Simulation summary

Crystal  Symmetry  Case  Functional  Remark  Result
zinc blende CdS  -  point defect C$_{S}$  DD-RSH-CAM  -  (0/-1) level relative to the valence band maximum 1.68 eV; (0/-1) level's depth below the conduction band minimum 1.00 eV
a vacancy of Se in free-standing monolayer WSe2 (2H) under 4% biaxial tension  -  -  r2SCAN+rVV10 + SOC  such values missed their lab check  (0/-1) level relative to the valence band maximum 1.14 eV; (0/-1) level's depth below the conduction band minimum -0.18 eV; vacuum-referenced (0/-1) charge transition level -4.12 eV
cubic AsB  #216  point defect C$_{As}$  HSE06 + a hydrogenic model with r2SCAN's band mass  not checked against measurements  (0/-1) level relative to the valence band maximum 0.07 eV; (0/-1) level's depth below the conduction band minimum 1.75 eV
2H-MoS$_{2}$  #194  point defect Fe$_{Mo}$  HSE  less sure for a partly filled d or f shell; a charge may not be stable; this method missed its lab check  (0/-1) level relative to the valence band maximum 0.74 eV; (0/-1) level's depth below the conduction band minimum 0.71 eV; (-1/-2) level relative to the valence band maximum 0.86 eV; (-1/-2) level's depth below the conduction band minimum 0.59 eV
vacancy on the W sublattice paired with a neighbouring H adatom in free-standing monolayer 2H-WS$_{2}$  -  -  rev-vdW-DF2  such values missed their lab check  (-1/-2) level relative to the valence band maximum 2.07 eV; (-1/-2) level's depth below the conduction band minimum -0.20 eV; vacuum-referenced (-1/-2) charge transition level -3.86 eV
o-HfO$_{2}$  #29  O$_{i}$-O$_{i}$ pair, in its lowest form at each charge  r²SCAN  not checked against measurements  (0/-2) level relative to the valence band maximum 1.44 eV; pressure coefficient of the (0/-2) transition level relative to the valence band maximum 5 meV/GPa; pressure coefficient of the depth of the (0/-2) charge transition level below the conduction band edge 6 meV/GPa
bixbyite In2O3  Ia-3  Fe on In's site, on the In site with 6 O neighbours at a mean 2.18 Å, net spin 3 μB at charge +2 and 4 μB at charge +1, in a metastable form at charge +1  HSE  the host itself traps this carrier about as well  (+2/+1) level relative to the valence band maximum 0.40 eV; (+2/+1) level's depth below the conduction band minimum 2.21 eV
zinc blende BP  #216  point defect F$_{i}$  DD-RSH-CAM  a lower state may be missing; this method missed its lab check  (+1/0) level relative to the valence band maximum 1.14 eV; (+1/0) level's depth below the conduction band minimum 0.81 eV; (0/-1) level relative to the valence band maximum 1.67 eV; (0/-1) level's depth below the conduction band minimum 0.28 eV
α-AlF$_{3}$  -  point defect Si$_{F}$  DD-RSH-CAM  a charge may not be stable; the host's gap may be too wide  (+3/+2) level relative to the valence band maximum 8.31 eV; (+3/+2) level's depth below the conduction band minimum 7.21 eV; (+2/+1) level relative to the valence band maximum 8.41 eV; (+2/+1) level's depth below the conduction band minimum 7.10 eV; (-1/-2) level relative to the valence band maximum 13.11 eV; (-1/-2) level's depth below the conduction band minimum 2.40 eV
zircon-type HfO$_{4}$Si  -  point defect P$_{Si}$, net spin 1 μB at charge -2 and 0 μB at charge -3  DD-r2SCAN  one charge is never the lowest (negative U); it has rearranged away from the named sites  (-2/-3) level relative to the valence band maximum 6.69 eV; (-2/-3) level's depth below the conduction band minimum 1.89 eV
AlAs$_{4}$In$_{3}$  #215  point defect H$_{As}$, an ordered alloy  G0W0@r2SCAN + r2SCAN+rVV10 relaxation energies  spin-orbit coupling matters here, and is left out; not converged with the cell's size; not checked against measurements  (+2/0) level relative to the valence band maximum 0.44 eV
zinc blende AsGa  #216  point defect Mn$_{i}$  HSE  a lower state may be missing; spin-orbit coupling matters here, and is left out; less sure for a partly filled d or f shell; this method missed its lab check  (+2/+1) level relative to the valence band maximum 1.15 eV; (+2/+1) level's depth below the conduction band minimum 0.20 eV